* Ti3WSSe7 in Pm, no. 6: r2SCAN+rVV10 ⟨dNN⟩ (Ti site, 6-fold coordination) 2.542 Å
* TiSi3O8 in C2/m, no. 12: r²SCAN ⟨dNN⟩ (Ti site, 6-fold coordination) 1.928 Å